DFT results

Task: estimate the LDA result for Au2CuAl in Cmmm.
Answer: electronic density of states near the Fermi level (within about 0.2 eV) 0.270 states/eV per atom and ⟨v_F⟩ 11.13 10⁵ m/s

Task: estimate the GGA-PBEsol result for Ti3Zn2Ga in P4/mmm (+0.75% biaxial strain in the (001) plane).
Answer: electronic density of states near the Fermi level (within about 0.2 eV) 0.947 states/eV per atom, E_strain 0.826 meV/atom and mean biaxial stress (tension positive) 0.991 GPa

Q: What does HISS give for LaTiCu2Ga in I-4m2 (on the lattice of LaTiIr2Ga)?
A: The electronic density of states near the Fermi level (within about 0.2 eV) is 0.478 states/eV per atom.

Q: What does r²SCAN give for AgCuMn2O4 in P-6m2 (remark: not the ground state)?
A: The electronic density of states near the Fermi level (within about 0.2 eV) is 0.401 states/eV per atom, the spin polarization near E_F is 100 % and the maximum atom-resolved spin moment is 3.651 μ_B.

Task: estimate the GGA-PBEsol result for Ag2SnH6 in P-3m1.
Answer: electronic density of states near the Fermi level (within about 0.2 eV) 0.113 states/eV per atom

Q: What does revTPSS give for BaSr2GaO in P4/mmm?
A: The electronic density of states near the Fermi level (within about 0.2 eV) is 0.808 states/eV per atom.

Task: estimate the TM result for 4H hexagonal Ag (-2.4% uniaxial strain along [11-20]).
Answer: electronic density of states near the Fermi level (within about 0.2 eV) 0.275 states/eV per atom, ⟨v_F⟩ 13.48 10⁵ m/s and axial stress under uniaxial loading (tensile positive) -2.849 GPa

Q: What does r²SCAN give for Zn3Au4Sn in Im-3m?
A: The electronic density of states near the Fermi level (within about 0.2 eV) is 0.272 states/eV per atom.